Simulation summary

compound; symmetry; system; theory; remark; result
L12 Al3Sc; Pm-3m; In on Al's site; RPBE; not checked against measurements; "trace of the relaxation volume tensor 7.8 Å³; lowest (most negative or least positive) strain derivative of the formation energy among defect orientations, (001) biaxial tension -71 meV/%; (dE_f/dε_∥)_max over orientations, (001) biaxial strain, tension positive -59 meV/%; strain derivative of the defect formation energy for uniaxial stress along [100] (tensile strain positive), minimum over defect orientations -29 meV/%; strain sensitivity of the defect formation energy under [100] uniaxial tensile stress, signed maximum over orientations -20 meV/%"
Rh; Fm-3m; free-standing 1.21 nm thick (110) film, 9 atomic layers, with 9.8 O atoms/nm² adsorbed in an ordered layer on the top face, 300 K, current along [1-10]; RPBE on rescaled r2SCAN geometries; "not checked against measurements; functionals differ widely on its moments"; "ballistic electrical conductance per unit transverse length 23.8 G₀/nm; Sharvin conductance per unit area 1.51 ×10¹⁵ S/m²; specific ballistic conductance (G/A) divided by its bulk value 0.667; electrical conductivity normalized to the bulk value for the same constant relaxation time 0.436; G_bal/G_bal,clean along the same crystal direction 0.899"
bare Co(0001) surface; -; reaction Mo(MeCp)(CO)2(NO) → O* + C8H7MoNO2* (Mo(MeCp)(CO)2(NO) = dicarbonyl(methylcyclopentadienyl)(nitrosyl)molybdenum), lateral cell area 0.84 nm², under 10 Pa of gas; transition-state theory on rev-vdW-DF2//r2SCAN+rVV10; "this method missed its lab check on sticking probabilities; other bonds change too; with estimated vibrations"; "Arrhenius parameter Ea for the rate constant from the adsorbed state at 250 °C 0.56 eV; log10 k_fwd (k_fwd in s⁻¹, adsorbed reactant) at 250 °C 7.7; log10 of the reverse rate constant in s⁻¹ at 250 °C -13.8; log10 of the reactive sticking probability at 250 °C 0.0"
the aqueous equilibrium [Co(H2O)6]³⁺ + C2H3O2⁻ ⇌ [Co(C2H3O2)(H2O)5]²⁺ + H2O; -; ligand, in any protonation state: acetate; r2SCAN-D4/SMD//B3LYP-D4 with no outer waters; "the same calculation in ωB97M-V/SMD missed its lab check; the method's mean absolute error on like measurements is 8.8 log units"; log K for binding at 25 °C 19.6